Within PBEsol ΔSCF on r2SCAN+rVV10 geometries, a surface Mg atom (bonded to 5 O, and to C of the adsorbate; level with the adsorbate-free surface's top heavy atom) beside intact adsorbed hexafluoroacetylacetone (enol) on bare MgO(100) (coverage 0.71 per nm²) (remark: its lab check passed, but had no case like this; its calibration, in a metal, may not carry over; at best metastable, as a reacted form is lower; a bond of the surface opens) is found to have a Mg 2p3/2 core-level binding energy (CLBE, from the surface's pre-adsorption vacuum level, aligned to one measured peak) of 53.52 eV.

the aqueous cleavage of the Si-N bond of SiF3-N(CH3)2 (a cluster model of SiCN) by F⁻ (3 further explicit waters, etchant at 1 mol/L, associative path) was studied in PBE0-D3(BJ)/SMD//B3LYP-D4 (remark: this method missed its lab check; rough, as its top isn't a saddle; ωB97M-V's Si-N barriers are far below those from measured etch rates), where its overall free-energy barrier ΔG‡ (25 °C, largest climb from the reactants or any earlier minimum) equals 42.1 kJ mol⁻¹ and its log10 k (Eyring, per bond, k in s⁻¹, 25 °C, 1 M etchant) equals 5.4.

the reaction SiH3N(CH3)2* → N(CH3)2* + SiH3* on Si-terminated CoSi2(111) precovered with 16.1 Si per nm² (1.12 nm² cell) was studied in harmonic transition-state theory on RPBE//rev-vdW-DF2 (remark: may be too fast, as any rise to the separated fragments isn't counted; the reactant is unbound in this method, so this means little), where its base-10 logarithm of the forward reaction rate constant in s⁻¹ at 200 °C equals 9.2, its base-10 logarithm of the forward reaction rate constant in s⁻¹ at 300 °C equals 9.8 and its base-10 logarithm of the forward reaction rate constant in s⁻¹ at 400 °C equals 10.2.

Within RPBE//rev-vdW-DF2, MoH2Cp2 adsorbed on Mo(321) precovered with 10.8 H per nm² (surface cell area 1.67 nm²) (remark: the same calculation in rev-vdW-DF2 missed its lab check on clean surfaces; an adsorbate's ring lies on the surface, and has nearly left its metal) is found to have an adsorption energy, with more negative values meaning stronger binding of -0.33 eV.

Within r²SCAN, a Zn atom (bonded to 4 O; 3.80 Å from the defect) at an O vacancy holding one H (charge -1; as H on metal; the missing O was bonded to 1 Ga and 2 Zn; nearest metals Zn at 1.5 Å, Zn at 2.1 Å, Ga at 2.7 Å, Ga at 2.9 Å and Ga at 3.4 Å) in amorphous Ga-Zn oxide (Ga:Zn = 1:1) (remark: such values missed their lab check; a learned potential made the glass; metals trap two of the electrons) is found to have a ⁶⁷Zn quadrupolar coupling constant C_Q of -18.1 MHz and a quadrupolar asymmetry of 0.77.

An O atom (bonded to 2 Ga and 1 Zn; to 1 In, 2 Ga and 1 Zn without the defect; 3.63 Å from the defect) at an O vacancy (charge +2; the missing O was bonded to 2 Ga and 1 Zn; nearest metals Ga at 1.6 Å, Ga at 2.4 Å, Zn at 2.7 Å, Ga at 3.0 Å and Ga at 3.5 Å) in amorphous oxide with a metal composition of In:Ga:Zn = 1:4:1 was studied in r²SCAN (remark: not checked against measurements; a learned potential made the glass; includes a lasting rearrangement of the glass; without the cell's charged background, about 0.2 eV higher per unit of positive charge; with the core hole its sign may differ), where its initial-state O 1s binding energy relative to the average for oxygen in the defect-free film equals 0.47 eV and its initial-state O 1s core-level binding energy shift relative to the same atom in the defect-free structure equals 0.39 eV.

the clean p(2×2)-reconstructed Si(100) surface with asymmetric (buckled) dimers after uptake of 10.2 I atoms/nm² (1.18 nm² surface cell) was studied in r2SCAN+rVV10 (remark: a rebuilt layer, which a real surface needn't reach), where its no. of broken back bonds (whole cell) equals 6.

Within r2SCAN+rVV10, the ligand transfer F* + GaCl3 → Cl* + GaFCl2, which hands Cl to a top In atom (originally bonded to 3 O and 3 F) on fluorinated bixbyite In2O3(111), with 3.4 F per nm² (1.78 nm² cell) (remark: the reagent may bind far more strongly at the surface's O) is found to have a zero-point energy correction to the activation barrier, relative to the adsorbed state of 0.00 eV and a ZPVE correction to the adsorption energy before reaction of 0.05 eV.

The Pd vacancy (V_Pd) in hexagonal Pd2Si (No. 189) was studied in r²SCAN (remark: not checked against measurements; the vibrations may not be converged with the k-points; the crystal distorts easily, so it may depend on the cell; may be far off, as the crystal is nearly unstable), where its attempt frequency ν* along the c axis (Vineyard) equals 0.23 THz.

The band of the in-plane vibration of H bonded to three Ir (the lower in wavenumber of 2 such; one mode per cell) at the reacting site before the step OMe* + H* → MeOH (earlier: MeOH dissociates at a bond to H) on bare Ir(111) (1.0 nm² cell) was studied in rev-vdW-DF2 (remark: not checked against measurements), where its IR intensity per cell from the dynamic dipole normal to the surface equals 0.0 km/mol.

gaseous BMe2(acac) (name: (acetylacetonato)dimethylborane) was studied in binary-encounter-Bethe (BEB) theory on G0W0 levels//ωB97X-D3(BJ) (remark: not checked against measurements), where its electron impact energy at maximum σ_ion equals 76 eV.

Within TASK on r2SCAN+rVV10 geometries, γ-polytype InSe (R3m) where Cl occupies 6.25% of the Se sites, dopant density 1.1 × 10²¹ cm⁻³ (bulk layered crystal, neutral dopants (q = 0) in a periodic array, site coordinated by 3 In in the higher-z half of its layer, cell vectors fixed at the undoped r2SCAN+rVV10 lattice, no spin-orbit interaction) (remark: not checked against measurements; its carriers are neither clearly free nor bound) is found to have a calculated mean energy of the majority-spin in-gap impurity band above the valence band maximum of 1.55 eV, a calculated lower edge of the majority-spin in-gap impurity band relative to the VBM of 0.98 eV, a calculated upper edge of the majority-spin impurity band in the gap, measured from the valence band maximum of 1.82 eV, an occupation of the spin-up (majority) impurity band in the bandgap of 94 %, a Cl character of the majority-spin in-gap impurity band of 19 % and a contribution from the neighbours of Cl to the impurity band in the band gap (majority spin) of 45 %.

the gas-phase oxygen transfer Rh(acac)(cod) + N2O → RhO(acac)(cod) + N2 (acac: acetylacetonate, cod: 1,5-cyclooctadiene) was studied in PBE0-D3(BJ)//ωB97X-D3(BJ) (remark: the same calculation in ωB97M-V missed its lab check on activation energies; spin-contaminated; a far lower saddle may exist), where its activation enthalpy at 298 K relative to the separated reactants on the singlet surface equals 175.6 kJ mol⁻¹.

Within r2SCAN+rVV10, the reaction H2 → H* + H* (dissociative adsorption) on bare cubic TaN(100), distorted (1.54 nm² surface cell) (remark: not checked against measurements; its electronic state is in doubt; other bonds change too; the ideal slab's distortion is peculiar to this cell) is found to have a reactant adsorption energy (negative if bound) of -0.20 eV and an E(product) − E(separated reactants) of -1.17 eV.

An O atom (bonded to 2 In and 2 Ga; 3.75 Å from the defect) at an O vacancy (charge +2; the missing O was bonded to 1 In and 3 Ga; nearest metals In at 2.0 Å, Ga at 2.3 Å, Ga at 2.3 Å, Ga at 2.6 Å and Ga at 3.4 Å) in amorphous oxide with a metal composition of In:Ga:Zn = 1:2:1 was studied in r²SCAN (remark: not checked against measurements; a learned potential made the glass; includes a lasting rearrangement of the glass; without the cell's charged background, about 0.2 eV higher per unit of positive charge; with the core hole its sign may differ), where its initial-state O 1s binding energy relative to the average for oxygen in the defect-free film equals -0.17 eV and its initial-state O 1s core-level binding energy shift relative to the same atom in the defect-free structure equals 0.25 eV.

Within TASK on r2SCAN geometries, InAs (F-43m) with Ca on 6.25% of the In sites (1.1×10²¹ cm⁻³) (periodic array of neutral dopants, at the undoped r2SCAN+rVV10 lattice, no spin-orbit coupling) (remark: not checked against measurements) is found to have a band velocity at E_F normalised to the undoped value after correction for band folding by the dopant array of 0.75, a Bloch spectral weight of the unfolded band at the Fermi level E_F of 82 %, a fraction of the band's weight on calcium at the Fermi surface of 3.4 % and a host band weight on the substitution site before doping (at the Fermi surface) of 1.6 %.

Within r²SCAN, Be on Al's site next to Y on Al's site in wurtzite AlN (P63mc) (in its lowest form at each charge) (remark: not checked against measurements) is found to have a lowest diagonal component of the elastic dipole tensor in its principal axes, for charge state -1 and a Fermi level at the valence band edge (positive if it swells the crystal) of 0.5 eV, a median eigenvalue of P_ij for q = -1 and E_F = E_v (positive = lattice expansion) of 16.9 eV and a maximum eigenvalue of the elastic dipole tensor P_ij for q = -1 and E_F = E_VBM (positive = expansive) of 18.8 eV.

Within HSE06 on r2SCAN geometries, an In atom (bonded to 5 O; 3.69 Å from the defect) at interstitial H (charge -1; as H on metal; nearest metals Ga at 1.7 Å, Zn at 2.2 Å, In at 2.2 Å, Zn at 2.8 Å and In at 3.1 Å) in amorphous oxide with a metal composition of In:Ga:Zn = 1:1:2 (remark: such values missed their lab check, which had only other elements; a learned potential made the glass; usually not the lowest form at this charge) is found to have a ¹¹⁵In quadrupolar coupling constant C_Q of 282 MHz.

A suspended (111)-oriented film, 0.39 nm in thickness, of cubic HfN (No. 225) (3 atomic layers thick, Hf-terminated top and bottom, current in the [1-21] direction at 300 K) was studied in RPBE on rescaled r2SCAN geometries (remark: not checked against measurements), where its ballistic conductance per unit width at E − E_F = -0.2 eV equals 7.38 G₀/nm, its ballistic conductance per unit width at E − E_F = -0.1 eV equals 6.43 G₀/nm, its ballistic conductance per unit width at E − E_F = +0.1 eV equals 5.19 G₀/nm and its ballistic conductance per unit width at E − E_F = +0.2 eV equals 5.59 G₀/nm.

A C atom (in C5H7O2; bonded to H and 2 C) of reacted acetylacetone (enol) (split into C5H7O2 (on Zn) and H (on O)) on bare wurtzite ZnO(10-10) (coverage 0.75 per nm²) was studied in r2SCAN ΔSCF on r2SCAN+rVV10 geometries (remark: other products may be lower), where its C 1s core-level binding energy (CLBE, from the surface's pre-adsorption vacuum level, aligned to one measured peak) equals 289.41 eV.

N on O's site next to a vacancy of Ga in beta-Ga2O3 (C2/m) (on the Ga site with 4 O neighbours at a mean 1.84 Å and the O site with 3 Ga neighbours at a mean 1.87 Å, net spin 1 μB at charge -1 and 0 μB at charge -2, in a metastable form at charge -2) was studied in r2SCAN + one-dimensional multiphonon theory with HSE06 coupling (remark: one charge is never the lowest (negative U); a lower electronic state was found; such values missed their lab check badly, and real capture can be far faster), where its direct multiphonon-emission cross section for conduction-band electron capture at 300 K, q = -1 equals 1.6e-23 cm².

Within HSE06 + transition-state theory with r2SCAN prefactors, hydrogen interstitial (H_i) in a-In-Ga-Zn-O with In:Ga:Zn = 3:1:2 (S3 (168-atom structural model)) (remark: a learned potential made the glass; the activation energy is too high, to judge by measurements; corrected for the glass's own relaxation) is found to have an E_a(D) of the defect (q = +1, 100–400 °C) of 1.27 eV and a common logarithm of the pre-exponential diffusion constant D₀ in cm² s⁻¹, charge state +1, 100 to 400 °C of -1.1.

Within CCSD(T)//ωB97X-D3(BJ), the gas-phase dissociative ionization e⁻ + TiCpF2 → TiCpF⁺ + F + 2 e⁻ (remark: not checked against measurements) is found to have a thermodynamic threshold energy at 0 K of 12.72 eV.

Within harmonic transition-state theory on RPBE//rev-vdW-DF2, the reaction CoCp(CO)2* → CoCp(CO)* + CO* on Co/Si-terminated CoSi(100) precovered with 20.5 Co per nm² (surface cell area 1.56 nm²) (remark: may include the slab's own magnetism; a pose with a barely broken bond is lower; an adsorbate's ring lies on the surface, and has nearly left its metal; an adsorbed state may be short-lived; it may split as it lands; no saddle was found on the path; may be too fast, as any rise to the separated fragments isn't counted) is found to have a base-10 logarithm of the forward reaction rate constant in s⁻¹ at 200 °C of 12.1, a base-10 logarithm of the forward reaction rate constant in s⁻¹ at 300 °C of 12.3 and a base-10 logarithm of the forward reaction rate constant in s⁻¹ at 400 °C of 12.4.

Within r2SCAN+rVV10, Be-alloyed rock-salt MgO containing 4 Be in place of Mg per 16 formula units (one quasi-random cell, (001) film clamped to the lattice of NbN, space group P1, pseudocubic axes a ≤ b) (remark: not checked against measurements; the rock-salt cell is far from its ideal form) is found to have a maximum deviation of the cell angles from 90° of 1.7 °.

Within binary-encounter-Bethe (BEB) theory on G0W0 levels//ωB97X-D3(BJ), gaseous SnBrI3 (name: bromotriiodotin) (remark: not checked against measurements) is found to have a total electron ionization cross section at 100 eV of 21.6 Å², a total electron ionization cross section at 200 eV of 15.5 Å², a total electron ionization cross section at 500 eV of 8.45 Å² and a total electron ionization cross section at 1000 eV of 4.96 Å².

the reaction Ru(C6H6)(chd)* → Ru(chd)* + C6H6* on Al-terminated RuAl(100) precovered with 1.9 CH3CH(CH2)CH3 per nm² (1.61 nm² cell, chd: 1,3-cyclohexadiene) was studied in optB88-vdW//rev-vdW-DF2 (remark: the same calculation in rev-vdW-DF2 missed its lab check on clean surfaces' barriers; only an estimate, as no saddle converged), where its activation energy from the adsorbed reactant equals 1.27 eV and its energy of the activated complex relative to the reactant in the gas phase equals 0.29 eV.

Within optB88-vdW//rev-vdW-DF2, Mo(N(CH3)2)3 → Mo(N(CH3)2)2 + N(CH3)2 (all species adsorbed, Mo5Si3(110), Si termination) (remark: this method puts whole depositions too far uphill) is found to have a reaction energy at infinite separation of the adsorbed species of -1.21 eV.

Within r2SCAN+rVV10//rev-vdW-DF2, CH3CH2I* → CH3CHI* + H* on Ru(0001) with 1.9 chd per nm² (1.59 nm² cell, chd: 1,3-cyclohexadiene) (remark: the same calculation in rev-vdW-DF2 missed its lab check on clean surfaces' barriers; only an estimate, as no saddle converged; further bonds break past the saddle; the top lies below the separated reactants or products) is found to have an activation energy from the adsorbed reactant of 0.61 eV.

Within r²SCAN, Ti2N (P42/mnm) (anti-rutile-type structure, in tension along [100], other stresses relaxed) is found to have a relative change in volume ΔV/V_0 under 30% tensile strain of 15.3 %, a relative change in volume ΔV/V_0 under 32.5% tensile strain of 17.0 %, a relative change in volume ΔV/V_0 under 35% tensile strain of 18.5 % and a relative change in volume ΔV/V_0 under 37.5% tensile strain of 20.1 %.

Within r2SCAN+rVV10, polar Pca2₁ Hf0.5Zr0.5O2 containing Sc on 12.5% of cation sites together with compensating O-site vacancies on 3.12% of O sites (in-plane lattice fixed to the polar phase's (111) plane at 0% biaxial strain, most stable orientation of this phase, one Hf14Zr14Sc4O62 special quasirandom structure) is found to have an ECN of O of 3.4 and a mean bond distance of O to its bonded neighbours of 2.134 angstrom.

Within r2SCAN on r2SCAN+rVV10 geometries, a surface Pd atom (bonded to H and 9 Pd, and to 2 B of the adsorbate; 0.1 Å above the adsorbate-free surface's top heavy atom) beside reacted B2H6 (split into B2H5 (on Pd) and H (on Pd)) on clean Pd(111) (adsorption density 0.95 nm⁻²) (remark: other products may be lower) is found to have a ground-state QTAIM charge of Pd of -0.07 e and a Bader charge on Pd in the core-hole state, including the charge of the hole of 0.13 e.